Computed values

compound & system & theory & remark & result \\
\hline
initially bare Al(111), then modified (added F: 3.6 per nm²) & recoil ejection of AlF from the surface, kick along the outward normal to the group AlF as a whole, which has 3 Al-Al and 2 Al-F bonds to the surface and whose Al lies 1.57 Å below the highest atom, 0.83 nm² cell at 0 K, one trajectory after a recoil of 5.645 eV & r²SCAN molecular dynamics & - & potential energy change at 223.54 fs 4.27 eV \\
HBr-dosed clean amorphous HfO$_2$, 7.5 HBr/nm² & recoil ejection of HfBr3 from the surface, HfBr$_3$ pushed outward along the surface normal as a whole, 2 Hf-Br and 1 Hf-O bonds to the substrate, Hf 1.29 Å under the highest atom, 1.19 nm² surface cell, 0 K & RPBE on r²SCAN geometries & not checked against measurements; a learned potential made the glass & rigid separation energy of neutral HfBr$_3$ from the surface (no atoms relaxed) 5.59 eV \\